Computed values

r2SCAN+U predicts that ZrVF6 in Fm-3m has a field gradient Vzz (Zr) of -0.018 ×10²¹ V/m², a field gradient's asymmetry (Zr) of 0.00, a quadrupole coupling size (Zr) of 0.078 MHz, a highest NQR line (Zr) of 0.024 MHz, a field gradient Vzz (V) of 0.017 ×10²¹ V/m² and a field gradient's asymmetry (V) of 0.00.
r2SCAN+rVV10 gives Rb5InBr6 in C2/m a field gradient Vzz (In) of -0.105 ×10²¹ V/m², a field gradient's asymmetry (In) of 0.40, a quadrupole coupling size (In) of 1.96 MHz and a highest NQR line (In) of 0.323 MHz.
r2SCAN gives CaRu4B4 in P42/n a field gradient Vzz (Ca) of 3.69 ×10²¹ V/m², a field gradient's asymmetry (Ca) of 0.00, a quadrupole coupling size (Ca) of 3.64 MHz, a highest NQR line (Ca) of 0.780 MHz, a field gradient Vzz (Ru) of 11.6 ×10²¹ V/m² and a field gradient's asymmetry (Ru) of 0.17.
r2SCAN+rVV10 predicts that RbHoBr4 in C2/c has a field gradient Vzz (Rb) of 3.49 ×10²¹ V/m², a field gradient's asymmetry (Rb) of 0.81, a quadrupole coupling size (Rb) of 11.3 MHz and a highest NQR line (Rb) of 6.23 MHz.
r2SCAN gives TaW2 in P-3m1 a field gradient Vzz (Ta) of 4.37 ×10²¹ V/m², a field gradient's asymmetry (Ta) of 0.00, a quadrupole coupling size (Ta) of 335 MHz, a highest NQR line (Ta) of 71.7 MHz, a field gradient Vzz (W) of -0.92 ×10²¹ V/m² and a field gradient's asymmetry (W) of 0.00.
r2SCAN+rVV10 gives CaMgBi3 in Pbcm a field gradient Vzz (Ca) of 0.65 ×10²¹ V/m², a field gradient's asymmetry (Ca) of 0.12, a quadrupole coupling size (Ca) of 0.642 MHz, a highest NQR line (Ca) of 0.137 MHz, a field gradient Vzz (Mg) of 1.01 ×10²¹ V/m² and a field gradient's asymmetry (Mg) of 0.23.
r2SCAN gives MoRh3Zn2 in P4/mmm a field gradient Vzz (Mo) of 1.41 ×10²¹ V/m², a field gradient's asymmetry (Mo) of 0.00, a quadrupole coupling size (Mo) of 0.748 MHz, a highest NQR line (Mo) of 0.224 MHz, a field gradient Vzz (Zn) of -0.40 ×10²¹ V/m² and a field gradient's asymmetry (Zn) of 0.00.
r2SCAN predicts that Ca2ZnGa7 in P-4m2 has a field gradient Vzz (Ca) of 0.95 ×10²¹ V/m², a field gradient's asymmetry (Ca) of 0.50, a quadrupole coupling size (Ca) of 0.934 MHz, a highest NQR line (Ca) of 0.195 MHz, a field gradient Vzz (Zn) of -4.11 ×10²¹ V/m² and a field gradient's asymmetry (Zn) of 0.00.
r2SCAN gives Mg3Ni2Si3 in Cmcm a field gradient Vzz (Ni) of 2.15 ×10²¹ V/m², a field gradient's asymmetry (Ni) of 0.69, a quadrupole coupling size (Ni) of 8.40 MHz and a highest NQR line (Ni) of 4.52 MHz.
r2SCAN+rVV10 gives Ag2ZnGeTe4 in I-42m a field gradient Vzz (Ag) of -3.64 ×10²¹ V/m², a field gradient's asymmetry (Ag) of 0.00, a field gradient Vzz (Zn) of 1.44 ×10²¹ V/m², a field gradient's asymmetry (Zn) of 0.00, a quadrupole coupling size (Zn) of 4.25 MHz and a highest NQR line (Zn) of 1.27 MHz.
r2SCAN+rVV10 gives C8H8Br2 in P21/c a field gradient Vzz (Br) of 69.6 ×10²¹ V/m², a field gradient's asymmetry (Br) of 0.06, a quadrupole coupling size (Br) of 520 MHz and a highest NQR line (Br) of 260 MHz.
r2SCAN+rVV10 predicts that Sr4InSnN2 in Amm2 has a field gradient Vzz (In) of 8.34 ×10²¹ V/m², a field gradient's asymmetry (In) of 0.01, a quadrupole coupling size (In) of 156 MHz, a highest NQR line (In) of 26.0 MHz, a field gradient Vzz (Sn) of 17.2 ×10²¹ V/m² and a field gradient's asymmetry (Sn) of 0.17.
r2SCAN gives Sr2Cu4Ge3Sb in P-4m2 a field gradient Vzz (Sr) of 2.14 ×10²¹ V/m², a field gradient's asymmetry (Sr) of 0.26, a quadrupole coupling size (Sr) of 15.8 MHz, a highest NQR line (Sr) of 2.61 MHz, a field gradient Vzz (Sb) of -18.0 ×10²¹ V/m² and a field gradient's asymmetry (Sb) of 0.00.
r2SCAN+U predicts that BaMnPuO6 in P-31c has a field gradient Vzz (Ba) of -12.6 ×10²¹ V/m², a field gradient's asymmetry (Ba) of 0.20, a quadrupole coupling size (Ba) of 71.8 MHz, a highest NQR line (Ba) of 36.1 MHz, a field gradient Vzz (Mn) of -1.22 ×10²¹ V/m² and a field gradient's asymmetry (Mn) of 0.65.
r2SCAN predicts that Hf4In5Ga2 in P2/m has a field gradient Vzz (Ga) of 2.75 ×10²¹ V/m², a field gradient's asymmetry (Ga) of 0.62, a quadrupole coupling size (Ga) of 11.4 MHz and a highest NQR line (Ga) of 6.05 MHz.
r2SCAN+rVV10 predicts that Sr4PbCl10 in I4/m has a field gradient Vzz (Sr) of 0.051 ×10²¹ V/m², a field gradient's asymmetry (Sr) of 0.98, a quadrupole coupling size (Sr) of 0.374 MHz, a highest NQR line (Sr) of 0.057 MHz, a field gradient Vzz (Pb) of -0.09 ×10²¹ V/m² and a field gradient's asymmetry (Pb) of 0.00.
r2SCAN+rVV10 predicts that BaC2O4·2H2O in P21/c has a field gradient Vzz (Ba) of 4.65 ×10²¹ V/m², a field gradient's asymmetry (Ba) of 0.61, a quadrupole coupling size (Ba) of 26.5 MHz and a highest NQR line (Ba) of 14.1 MHz.
r2SCAN gives Sr2Pt3InGe4 in P-4m2 a field gradient Vzz (Sr) of 2.27 ×10²¹ V/m², a field gradient's asymmetry (Sr) of 0.72, a quadrupole coupling size (Sr) of 16.7 MHz, a highest NQR line (Sr) of 2.67 MHz, a field gradient Vzz (In) of -7.60 ×10²¹ V/m² and a field gradient's asymmetry (In) of 0.00.
r2SCAN+rVV10 predicts that C12H18N2S4 in P21/c has a field gradient Vzz (N) of -7.28 ×10²¹ V/m², a field gradient's asymmetry (N) of 0.23, a quadrupole coupling size (N) of 3.60 MHz and a highest NQR line (N) of 2.91 MHz.
r2SCAN+U gives In2PuO6 in P42/mnm a field gradient Vzz (In) of -4.18 ×10²¹ V/m², a field gradient's asymmetry (In) of 0.59, a quadrupole coupling size (In) of 78.1 MHz and a highest NQR line (In) of 12.6 MHz.
r2SCAN predicts that Hf2ZrFe in Cmcm has a field gradient Vzz (Hf) of -5.69 ×10²¹ V/m², a field gradient's asymmetry (Hf) of 0.38, a quadrupole coupling size (Hf) of 464 MHz, a highest NQR line (Hf) of 97.8 MHz, a field gradient Vzz (Zr) of 6.84 ×10²¹ V/m² and a field gradient's asymmetry (Zr) of 0.52.
r2SCAN gives LaPd2SnBi in P4/nmm a field gradient Vzz (Bi) of 12.9 ×10²¹ V/m², a field gradient's asymmetry (Bi) of 0.00, a quadrupole coupling size (Bi) of 131 MHz and a highest NQR line (Bi) of 21.9 MHz.
r2SCAN gives Ni3Pt4Al2 in C2/m a field gradient Vzz (Al) of -0.81 ×10²¹ V/m², a field gradient's asymmetry (Al) of 0.99, a quadrupole coupling size (Al) of 2.88 MHz and a highest NQR line (Al) of 0.765 MHz.
r2SCAN predicts that ScTiCu4ZnGa in P4/mmm has a field gradient Vzz (Sc) of -0.92 ×10²¹ V/m², a field gradient's asymmetry (Sc) of 0.00, a quadrupole coupling size (Sc) of 4.89 MHz, a highest NQR line (Sc) of 1.05 MHz, a field gradient Vzz (Ti) of 1.17 ×10²¹ V/m² and a field gradient's asymmetry (Ti) of 0.00.